reduced-density amorphous InGaZnO₄ (ρ = 5.53 g cm⁻³), Zn atom (with a share of the trapped electrons; neighbours O at 1.93 and 1.97 Å; nearest metal Ga at 2.34 Å; 1.66 Å from the defect) at an O vacancy (charge 0; the missing O was bonded to 2 Ga and 3 Zn; nearest metals Zn at 1.7 Å, Ga at 1.7 Å, Ga at 2.3 Å, Zn at 2.4 Å and Zn at 2.5 Å) | r2SCAN meta-GGA (remark: a learned potential made the glass) | gain of s electrons in the atom's sphere (relative to the same atom without the defect): 0.19